Relaxed structures from a DFT study of S substituting for Cu at the Σ5 (210)[001] symmetric tilt grain boundary in fcc Cu; one S atom per 0.14 nm² of boundary, pulled along its normal at 0 K with the lateral lattice held, 30-site bicrystal 3.6 Å across at its narrowest with boundaries 12 Å apart

They can include metastable forms, forms that only their symmetry keeps from distorting, and reference structures, such as a clean host or a free molecule. Many lattices were held, and may come from another functional. Learned potentials proposed many of the starting structures, and made any amorphous part.

A periodic cell (28 Cu and 2 S atoms), relaxed in RPBE with the lattice held, which leaves a tensile stress of 7.7 GPa along z:
30
Lattice="3.6801 0 0 -1.84 4.1144 0 0 0 28.2647" pbc="T T T"
Cu 1.847 3.499 0.452
Cu 0.007 1.895 1.396
Cu 1.845 0.275 2.237
Cu 1.845 2.772 3.076
Cu 0.006 1.132 3.926
Cu 0.007 3.616 4.826
Cu 1.847 1.987 5.658
Cu 0.008 0.357 6.537
Cu 0.008 2.838 7.386
Cu 1.848 1.215 8.256
Cu 1.849 3.715 9.151
Cu 0.009 2.091 9.941
Cu 1.849 0.423 10.857
Cu 1.849 2.856 11.656
S 1.842 1.189 13.272
Cu 0 0.61 14.586
Cu 1.841 2.215 15.529
Cu 0.002 3.834 16.371
Cu 0.002 1.337 17.209
Cu 1.842 2.977 18.059
Cu 1.841 0.492 18.959
Cu 0.001 2.121 19.792
Cu 1.841 3.751 20.671
Cu 1.841 1.269 21.519
Cu 0 2.892 22.39
Cu 0 0.392 23.285
Cu 1.84 2.016 24.074
Cu 0 3.684 24.991
Cu -0.001 1.25 25.79
S 0.007 2.92 27.402

A periodic cell (28 Cu and 2 S atoms), relaxed in RPBE with the lattice held, which leaves a tensile stress of 10.6 GPa along z:
30
Lattice="3.6801 0 0 -1.84 4.1144 0 0 0 30.9324" pbc="T T T"
Cu 1.824 2.727 0.765
Cu -0.013 1.099 1.772
Cu -0.016 3.584 2.671
Cu 1.824 1.964 3.512
Cu -0.014 0.334 4.378
Cu -0.013 2.817 5.312
Cu 1.828 1.187 6.169
Cu 1.828 3.678 7.072
Cu -0.012 2.05 7.957
Cu 1.828 0.429 8.824
Cu 1.832 2.899 9.761
Cu -0.008 1.301 10.663
Cu -0.009 3.766 11.367
Cu 1.832 2.147 12.507
S 1.831 2.087 15.073
Cu -0.009 1.395 16.248
Cu 1.829 3.023 17.259
Cu 1.831 0.539 18.158
Cu -0.008 2.16 18.999
Cu 1.829 3.789 19.863
Cu 1.828 1.306 20.797
Cu -0.013 2.937 21.655
Cu -0.013 0.446 22.558
Cu 1.827 2.074 23.442
Cu -0.013 3.696 24.311
Cu -0.016 1.226 25.248
Cu 1.824 2.824 26.148
Cu 1.825 0.358 26.852
Cu -0.016 1.976 27.999
S -0.016 2.041 30.514
